First-principles data

gas-phase reaction Al(C2H5)2(hfac) → AlH(C2H5)(hfac) + C2H4, hfac: hexafluoroacetylacetonate by ωB97M(2)//PBE0-D3(BJ) (remark: not checked against measurements) => molar reaction enthalpy at 298 K 125.3 kJ/mol
gas-phase conversion of NbCl$_5$ to Nb(SiHCl$_2$)Cl$_4$ via silylation by SiH$_2$Cl$_2$ with release of HCl by PBE0-D3(BJ)//ωB97X-D3(BJ) (remark: not checked against measurements) => ΔH of reaction at 298 K 82.7 kJ/mol
bimolecular gas-phase addition step CH$_3$OH + WO$_2$Cl$_2$ → WO(CH$_3$O)(OH)Cl$_2$ by ωB97M-V//ωB97X-D3(BJ) (remark: not checked against measurements) => ΔH of reaction at 298 K -69.1 kJ/mol, ΔG$_{rxn}$ (100 °C, 1 bar) -8.4 kJ/mol, ΔG$_{rxn}$ (200 °C, 1 bar) 8.3 kJ/mol, ΔG$_{rxn}$ (300 °C, 1 bar) 24.7 kJ/mol, ΔG$_{rxn}$ (400 °C, 1 bar) 40.9 kJ/mol
the gas-phase reaction SiF3(NEt2) → SiF3(NHEt) + C2H4 by ωB97M-V//PBE0-D3(BJ) (remark: not checked against measurements) => enthalpy change of the reaction at 298 K 73.6 kJ/mol, ΔG$_{rxn}$ at 298 K and 1 bar 24 kJ/mol, ΔG$_{rxn}$ at 500 K and 1 bar -11 kJ/mol, ΔG$_{rxn}$ at 700 K and 1 bar -46 kJ/mol
gas-phase abstraction Ru(Me-amd)2(CO)2 + H → Ru(CH3NC(CH3)NCH2)(Me-amd)(CO)2 + H2, Me-amd: N,N'-dimethylacetamidinate by PW6B95-D3(BJ)//ωB97X-D3(BJ) (remark: the same calculation in ωB97M-V missed its lab check on transition metals' reaction enthalpies) => ΔH of reaction at 298 K -86.3 kJ/mol
gas-phase reaction SiI3OCH(CH2N(CH3)2)(CH3) → SiI3OC(CH2)(CH3) + HN(CH3)2 by RPBE//PBE0-D3(BJ) (remark: not checked against measurements) => molar reaction enthalpy at 298 K 15.1 kJ/mol
the gas-phase abstraction Ir(MeCp)(cod) + H → Ir(cyclo[CH2CH2CHCHCH2CHCHCH])(MeCp) + H2, cod: 1,5-cyclooctadiene by r²SCAN-D4//ωB97X-D3(BJ) (remark: the same calculation in ωB97M-V missed its lab check on transition metals' reaction enthalpies) => ΔH of reaction at 298 K -68.5 kJ/mol
gas-phase reaction Ir(MeCp)(chd) → Ir(MeCp) + chd, chd: 1,3-cyclohexadiene by PBE0-D3(BJ) (remark: not checked against measurements) => molar reaction enthalpy at 298 K 466.5 kJ/mol, molar reaction entropy at 298 K, 1 bar 220 J/(mol K)
the gas-phase reaction Al(MeCp)Cl2 → AlHCl2 + cyclo[C(CH2)CHCHCHCH] by optB88-vdW//PBE0-D3(BJ) (remark: not checked against measurements) => molar reaction enthalpy at 298 K 173.3 kJ/mol
gas-phase reaction InMe3 + HF → InMe2F + CH4 by ωB97M(2)//PBE0-D3(BJ) (remark: not checked against measurements) => enthalpy change of the reaction at 298 K -117.2 kJ/mol
gas-phase reaction As(NMe2)3 → AsH(NMe2)2 + MeN=CH2 by ωB97M-V//PBE0-D3(BJ) (remark: not checked against measurements) => enthalpy change of the reaction at 298 K 101.5 kJ/mol, ΔG$_{rxn}$ at 298 K and 1 bar 48 kJ/mol, ΔG$_{rxn}$ at 500 K and 1 bar 10 kJ/mol, ΔG$_{rxn}$ at 700 K and 1 bar -26 kJ/mol
gas-phase reaction Al(CH3CH(CH2)CH3)I2 → Al(CH3CHCH2)I2 + CH3 by rev-vdW-DF2//PBE0-D3(BJ) (remark: not checked against measurements) => molar reaction enthalpy at 298 K 310.1 kJ/mol
gas-phase reaction Se(OtBu)2 + NH3 → Se(NH2)(OtBu) + tBuOH by ωB97M(2)//PBE0-D3(BJ) (remark: not checked against measurements) => enthalpy change of the reaction at 298 K 1.5 kJ/mol
gas-phase reaction GaH2(OiPr) → GaH + iPrOH by r²SCAN-D4//PBE0-D3(BJ) (remark: not checked against measurements) => enthalpy change of the reaction at 298 K 147.9 kJ/mol
gas-phase reaction ZrCp(OiPr)3 → ZrCp(OH)(OiPr)2 + propene by ωB97M(2)//PBE0-D3(BJ) (remark: not checked against measurements) => enthalpy change of the reaction at 298 K 74.9 kJ/mol
the gas-phase reaction TiI4 + H2S → TiI3(SH) + HI by CCSD(T)//PBE0-D3(BJ) (remark: not checked against measurements) => enthalpy change of the reaction at 298 K 48.3 kJ/mol
the gas-phase reaction NbBr5 + H2O → NbBr4(OH) + HBr by PBE0-D3(BJ) (remark: not checked against measurements) => enthalpy change of the reaction at 298 K 10.2 kJ/mol, ΔS of reaction at T = 298 K and p = 1 bar 13 J/(mol K)
gas-phase reaction Hf(MeCp)2Me(OMe) + NH3 → Hf(MeCp)Me(NH2)(OMe) + MeCpH by r²SCAN-D4//PBE0-D3(BJ) (remark: not checked against measurements) => enthalpy change of the reaction at 298 K 62.3 kJ/mol
gas-phase reaction Al(CH2CHCH2)(CH3)2 → Al(CH3)2 + CH2CHCH2 by PBE0-D3(BJ) (remark: not checked against measurements) => molar reaction enthalpy at 298 K 275.4 kJ/mol, molar reaction entropy at 298 K, 1 bar 171 J/(mol K)
gas-phase reaction Al(CH3CH(CH2)CH3)2(EtCp) → AlH(CH3CH(CH2)CH3)(EtCp) + CH3C(CH2)CH3 by optB88-vdW//PBE0-D3(BJ) (remark: the same calculation in ωB97M-V missed its lab check) => molar reaction enthalpy at 298 K 92.5 kJ/mol
gas-phase reaction SiMe3(OtBu) → SiMe3(OH) + Me2C=CH2 by ωB97M-V//PBE0-D3(BJ) (remark: not checked against measurements) => enthalpy change of the reaction at 298 K 58.6 kJ/mol, ΔG$_{rxn}$ at 298 K and 1 bar 3 kJ/mol, ΔG$_{rxn}$ at 500 K and 1 bar -36 kJ/mol, ΔG$_{rxn}$ at 700 K and 1 bar -76 kJ/mol
gas-phase reaction Be(OiPr)2 → Be(OH)(OiPr) + propene by ωB97M-V//PBE0-D3(BJ) (remark: not checked against measurements) => enthalpy change of the reaction at 298 K 56.1 kJ/mol, ΔG$_{rxn}$ at 298 K and 1 bar 3 kJ/mol, ΔG$_{rxn}$ at 500 K and 1 bar -37 kJ/mol, ΔG$_{rxn}$ at 700 K and 1 bar -76 kJ/mol
gas-phase reaction Zr(NMe2)3(O2CH) → ZrH(NMe2)3 + CO2 by CCSD(T)//PBE0-D3(BJ) (remark: not checked against measurements) => enthalpy change of the reaction at 298 K 185.7 kJ/mol
the gas-phase reaction TiCl3(NHtBu) → TiCl3(NH2) + Me2C=CH2 by PBE0-D3(BJ) (remark: not checked against measurements) => enthalpy change of the reaction at 298 K 89.8 kJ/mol, ΔS of reaction at T = 298 K and p = 1 bar 193 J/(mol K)